Calculated properties

TiTe3 [P2_1/m, No. 11], (10-1) face
functional: rev-vdW-DF2
surface energy: 0.28 J m⁻²

Y3Au4Al7 [C2/m, No. 12], (001) face
functional: DFT-r2SCAN
surface energy: 1.38 J m⁻²

B1 InSe, (211) face
functional: RPBE
surface energy: 0.04 J m⁻²

La20Ag3AuS32 [I-4], (100) surface
functional: DFT-r2SCAN
surface energy: 0.84 J m⁻²

La3CoGe3 [C2/m, No. 12], (20-1) face
functional: DFT-r2SCAN
surface energy: 0.60 J m⁻²

ScNb2O6 [P2_1/c, No. 14], (10-1) face
functional: DFT-r2SCAN
surface energy: 0.97 J m⁻²

Ni3B [Pnma, No. 62], (210) face, nonmagnetic calculation
functional: DFT-r2SCAN
surface energy: 2.82 J m⁻²

Ti5Ga3Al [P6_3/mcm, No. 193], (11-22) face
functional: DFT-r2SCAN
remark: perhaps lowered by a distortion
surface energy: 1.71 J m⁻²

BiGaTeO6 [P312, No. 149], (0001) face
functional: r2SCAN+rVV10
remark: may be polar
surface energy: 2.35 J m⁻²

Sr2Mg12Pt7 [P-6, No. 174], (11-21) face
functional: DFT-r2SCAN
surface energy: 1.05 J m⁻²

BiZr4Te3 [P-6m2, No. 187], (10-11) face
functional: DFT-r2SCAN
surface energy: 0.84 J m⁻²

Ge5Te4Se [I4/mmm, No. 139], (114) face
functional: r2SCAN+rVV10
remark: perhaps lowered by a distortion
surface energy: 0.36 J m⁻²

LaBi3S6 [P21/m], (10-1) surface
functional: r2SCAN+rVV10
surface energy: 0.44 J m⁻²

La2SbTe3 [P4/nmm, No. 129], (111) face
functional: r2SCAN+rVV10
surface energy: 0.64 J m⁻²

Ba8Sr8ZrTi15O48 [Imm2, No. 44], (110) face
functional: DFT-r2SCAN
surface energy: 1.14 J m⁻²

CaZnSn [P6_3/mmc, No. 194], (10-13) face
functional: DFT-r2SCAN
surface energy: 0.85 J m⁻²

Rh2Zn3Sn2 [P63/mmc], (0001) surface
functional: DFT-r2SCAN
surface energy: 0.87 J m⁻²

Sr8Ta15AsO48 [P1], (100) surface
functional: DFT-r2SCAN
surface energy: 1.33 J m⁻²

K2Zn3SiP4 [Ibam, No. 72], (001) face
functional: DFT-r2SCAN
surface energy: 0.30 J m⁻²

Nb7InGa24 [P4/mmm, No. 123], (110) face
functional: DFT-r2SCAN
surface energy: 1.03 J m⁻²

Bi3Sb [R-3m, No. 166], (10-11) face
functional: r2SCAN+rVV10
remark: perhaps lowered by a distortion
surface energy: 0.39 J m⁻²

Mg2MnGa3 [Cmcm, No. 63], (112) face
functional: DFT-r2SCAN
surface energy: 0.93 J m⁻²

W2Mo3Si3 [Ibam, No. 72], (031) face
functional: DFT-r2SCAN
surface energy: 2.63 J m⁻²

Ti3AlO [Cmcm], (130) surface
functional: DFT-r2SCAN
surface energy: 1.81 J m⁻²

tetragonal γ-LiAlO2, (100) face
functional: DFT-r2SCAN
surface energy: 1.53 J m⁻²

Ba3FeTa2O9 [P-3m1], (0001) surface
functional: DFT-r2SCAN
remark: may be polar
surface energy: 1.38 J m⁻²

MoPd [Pmma, No. 51], (011) face
functional: DFT-r2SCAN
surface energy: 2.36 J m⁻²

Ba8CdZn15O24 [Fmm2, No. 42], (010) face
functional: DFT-r2SCAN
surface energy: 1.15 J m⁻²

Pb7HgTi12O32 [Cm, No. 8], (010) face
functional: r2SCAN+rVV10
surface energy: 1.31 J m⁻²

wurtzite-stannite Cu2HgGeS4, (110) face
functional: DFT-r2SCAN
surface energy: 0.26 J m⁻²

SrAg2GeS4 [I222, No. 23], (100) face
functional: DFT-r2SCAN
remark: perhaps lowered by a distortion
surface energy: 0.32 J m⁻²

SrLaAl [P6_3/mmc, No. 194], (11-24) face
functional: DFT-r2SCAN
surface energy: 0.75 J m⁻²